r2SCAN+rVV10 run on amorphous Ta3N5 network, reaction Ta-N + HBr → Ta-Br + H-N of one molecule with one Ta-N bond, site: 2.12 Å Ta–N bond (typical), attacked Ta CN 6 (N), leaving N with 4 Ta neighbours at 88°, 99° and 171° to the bond, end point of the reaction (remark: a learned potential made the glass; other bonds change too) finished: distance between the attacked Ta and the leaving N = 3.46 angstrom, distance of the molecule's bromine atom from the attacked tantalum atom = 2.48 angstrom, interatomic distance between the reacting molecule's Br and the migrating H = 3.82 angstrom, separation between the departing nitrogen and the hydrogen being transferred = 1.03 angstrom